perovskite SrTiO3, (001) film at -3% biaxial strain, space group I4cm by DD-PBE0 on r2SCAN+rVV10 geometries (remark: not checked against measurements) → computed band-gap energy 3.81 eV